Computed values

compound & space group & system & functional & result \\
\hline
(0001) Ca$_{2}$MnF$_{6}$ surface & P$\bar{3}$m1 & - & r2SCAN+U & surface formation energy 0.5 J/m² \\
(110) BeGeP$_{2}$ surface & I$\bar{4}$2d & atoms: as cut & r2SCAN+rVV10 & ionisation energy I at the semilocal level 5.37 eV; electron affinity (semilocal DFT) 4.27 eV \\
Bi$_{2}$TeSe$_{2}$ & R3m & neutral Se monovacancy & r2SCAN+rVV10 & change in total supercell magnetisation on introducing a vacancy 0.00 Bohr magnetons \\
FeCd$_{11}$As$_{24}$ & C222 & - & a learned potential, harmonic, on a structure that the potential relaxed and DFT didn't & lowest zone-center optical phonon frequency (MLIP, imaginary shown as negative) 35 cm-1; highest Γ-point phonon frequency without LO-TO splitting (machine-learning potential) 269 cm-1; lowest phonon frequency at cell-doubling wavevectors from a machine-learning potential (negative if imaginary) 18 cm-1; largest imaginary phonon frequency from a machine-learning potential (given as negative, 0 if none) 0 cm-1; maximum phonon frequency (machine-learning potential) 269 cm-1; first moment of the normalised phonon DOS from a machine-learned potential 148 cm-1 \\